Calculations on CaRe6Si4 [P-6m2, no. 187] with r2SCAN meta-GGA yield a rigidity modulus of 112 GPa and a modulus of elasticity in tension of 291 GPa.
Calculations on Bi2FeCrO6 [Pc, no. 7] with r²SCAN+U yield a cell volume per atom of 12.1 Å³ per atom.
Calculations on Sc4O5 [I4/m] (spin-orbit: if heavy) with phonons alone in r²SCAN, at 300 K yield a phonon contribution to the electrical resistivity at room temperature at the r2SCAN level, with any spin-orbit coupling (SOC) correction included of 30.00 uOhm cm and a r2SCAN electron mean free path at room temperature, including any spin-orbit correction of 5.1 nm.
Calculations on CsTi2V3O12 [R-3c] with r²SCAN+U yield a cell volume per atom of 15.4 Å³ per atom.
Calculations on Li3DyMg4 [Im-3m, no. 229] with r2SCAN meta-GGA yield a cell volume per atom of 24.0 Å³ per atom.
With r²SCANh, we obtain for Sc2WO6 [P321] an electronic dielectric constant of 4.61, a min. optical phonon freq. (Γ point) of 68 1/cm and a highest Γ-point phonon frequency including LO–TO splitting of 867 1/cm.
Calculations on AgZnSbTe4 [I-4, no. 82] with r2SCAN meta-GGA yield a net spin moment of 0.00 Bohr magnetons per atom.
Calculations on Re3CN [R3m, no. 160] with r2SCAN meta-GGA yield a rigidity modulus of 242 GPa and a modulus of elasticity in tension of 607 GPa.
Calculations on Tl3MoNF5 [P1, no. 1] with r²SCANh yield a cell volume per atom of 19.0 Å³ per atom.
With G₀W₀@r²SCAN, with spin-orbit coupling where it matters, averaged at 300 K, over all directions, we obtain for ZnInGaGeAs4 [I-4, no. 82] an average electron effective mass (G0W0) of 0.05 mₑ.
Calculations on ScSbSe3 [R3m] with r²SCAN+rVV10 yield a cell volume per atom of 25.6 Å³ per atom.
Calculations on rhombohedral PbZrO3 [R3c, no. 161] with r²SCAN+rVV10 yield a net spin moment of 0.00 Bohr magnetons per atom.
With r2SCAN meta-GGA, we obtain for a BiTeF(102) slab [P4/nmm, no. 129] (remark: perhaps lowered by a distortion) an E_surf of 0.17 J/m².
With r²SCAN+U, we obtain for B-V2O5 [C2/c] a bulk elastic modulus of 135 GPa. Experiment gives V2O5 (Pmmn) a bulk modulus of 50 GPa.
Calculations on ScNb2GeC [Cmcm, no. 63] with GGA-PBEsol yield a formation enthalpy of -0.67 eV atom⁻¹.
Calculations on Nb2MoSb2AsTe4 [I-42m] with r²SCAN+rVV10 yield a formation enthalpy of -0.32 eV atom⁻¹.